Calculated properties

[r2SCAN] Fe3Ir5 [Cmmm], neutral Fe vacancy, Fe-rich: formation energy = 2.2 eV